Q: What does r2SCAN+rVV10 give for a neutral Si atom on C's site in 2×1-reconstructed H-terminated diamond (001) (1.01 nm² supercell)?
A: The QTAIM charge of the Si atom in the top atomic layer is 2.84 e, the Bader charge of the Si atom in the second atomic layer is 2.95 e, the Bader charge of the Si atom (in the third atomic layer (between the dimer rows)) is 3.04 e, the Bader charge of the Si atom (in the third atomic layer (under a dimer row)) is 3.05 e, the Bader charge of the Si atom (in the fourth atomic layer (between the dimer rows)) is 3.04 e and the Bader charge of the Si atom (in the fourth atomic layer (under a dimer row)) is 3.08 e.

Task: estimate the r2SCAN+rVV10 result for a Si<sub>S</sub> center in galena (lead monosulfide) [Fm-3m] (remark: this charge state isn't settled).
Answer: silicon Bader net charge at a total defect charge of +2 0.33 e, silicon Bader net charge at a total defect charge of -1 -0.71 e and silicon Bader net charge at a total defect charge of -2 -0.82 e

Task: estimate the r2SCAN+rVV10 result for a Si<sub>i</sub> center in triclinic Ge4 S1 Se3 [P-1] (ordered phase of the alloy).
Answer: silicon Bader net charge at a total defect charge of +4 2.26 e, silicon Bader net charge at a total defect charge of +2 1.77 e, silicon Bader net charge at a total defect charge of 0 0.78 e and silicon Bader net charge at a total defect charge of -2 0.61 e